rev-vdW-DF2 gives adsorbed [Rh(acac)(CO)] on the (211) surface of rhodium (acac: acetylacetonate) (remark: this method missed its lab check) a formation energy (against Rh(s), CH4(g), H2O(g) and H2(g)) of 4.77 eV.